Crystal, System, Theory, Remark, Result
a C vacancy near the interface of SiO2 on the polar faces of 4H-SiC, "3.1 Å into the 4H-SiC from interface 2, the C face, (000-1), of 4H-SiC against SiO2, at a site bonded to 4 Si", DFT-HSE06, one site in one model; this method missed its lab check, "Fermi-contact term A_iso for Si-29, atom of highest spin density, q = -1 -365.9 MHz"
gas-phase reaction Mo(EtCp)(CO)2(NO) + H2 → MoH(CO)2(NO) + EtCpH, -, ωB97M-V//PBE0-D3(BJ), not checked against measurements, enthalpy change of the reaction at 298 K 308.6 kJ mol⁻¹; Gibbs free energy change of the reaction at 298 K and 1 bar 285 kJ mol⁻¹; Gibbs free energy change of the reaction at 500 K and 1 bar 268 kJ mol⁻¹; Gibbs free energy change of the reaction at 700 K and 1 bar 252 kJ mol⁻¹